Simulation summary

Within DFT (r2SCAN), the basal 30° Shockley partial in hexagonal SiC (P6_3mc) (4H polytype, Burgers vector 1/3⟨1-100⟩, line along ⟨11-20⟩, glide plane (0001), core structure: shuffle set, without the glide set's core column, dipole array with cores 17 Å apart) (remark: not checked against measurements; the cell has little or no gap, so it may not be converged) is found to have a smallest Si-C bond distance at the C core of the dislocation of 1.79 Å and a maximum Si–C bond length at the C core of 1.96 Å.